MgRh5 in P-62m by TM → formation energy -0.1 eV per atom
ordered BaS0.2Se0.8 in Immm by LDA → formation energy -2.2 eV per atom
Al2TaAsO8 in Cmmm by RPA@r2SCAN → formation energy -2.7 eV per atom
CaCd2ZnTe4 in R3m by r2SCAN → formation energy -0.8 eV per atom